1. calcite-type manganese carbonate: BLYP calculated band gap E_g 2.35 eV
2. Cs2W3O9(TeO3) (space group P63, no. 173): BLYP high-frequency dielectric constant 4.11